When the (312) surface plane of Y₅Ni₂ (C2/c, monoclinic) (ISPIN = 1) is calculated with r2SCAN, the surface energy per unit area is 1.1 J/m².

When the (101) surface plane of YAgTe₂ (P4̄2₁m, tetragonal) is calculated with r2SCAN, the surface energy per unit area is 0.5 J/m².